Computed values

We ran PBEsol on BaLi<sub>2</sub>Ga (#166) and found that its E<sub>f</sub> is -0.2 eV atom⁻¹. When K<sub>2</sub>ScTlCl<sub>6</sub> (#146) (R3 ordered phase, 80% dissimilar pairs) is calculated with r2SCAN, the E<sub>f</sub> is -2.1 eV atom⁻¹. When PdNiSi (P4/nmm) is calculated with PBEsol, the E<sub>f</sub> is -0.7 eV atom⁻¹. When RuMo5Cu2 (P-6m2) is calculated with GAM (remark: doubtful: it includes the strain energy of another functional's geometry), the E<sub>f</sub> is 0.5 eV atom⁻¹. We ran LDA on Cd<sub>2</sub>Hg<sub>5</sub>S<sub>4</sub>Se<sub>3</sub> (#160) (remark: doubtful: it includes the strain energy of another functional's geometry) and found that its E<sub>f</sub> is -0.4 eV atom⁻¹. We ran PBEsol on ZnPb<sub>3</sub>S<sub>3</sub>Se (#47) and found that its E<sub>f</sub> is -0.4 eV atom⁻¹. We ran rev-vdW-DF2 on WVTe<sub>4</sub> (#35) and found that its E<sub>f</sub> is -0.1 eV atom⁻¹. We ran PET-OMat-S (machine-learned potential) on ordered Cd<sub>0.5</sub>Mg<sub>0.5</sub>Se (#36) and found that its E<sub>f</sub> is -0.8 eV atom⁻¹.